formula	symmetry	functional	result
CdAl2SnN4	Pc	HSE06	computed lowest direct bandgap 2.61 eV
La<sub>5</sub>Ir<sub>2</sub>O<sub>12</sub>	C2/m	r2SCAN	mass density 7.20 g/cc; formation energy with respect to competing phases -24 meV atom⁻¹; atomization energy per atom 6.39 eV/atom
(11-20)-oriented Sr<sub>3</sub>LuGaO<sub>6</sub> surface	R-3c	r2SCAN	VBM depth below vacuum 3.83 eV
Pd<sub>2</sub>AuTl	P4/mmm	r2SCAN	volume per atom 17.3 A^3/atom